{"compound": "KLaHf2O6", "space_group": "P4/mmm", "method": "DFT-PBEsol", "bulk modulus [GPa]": 176}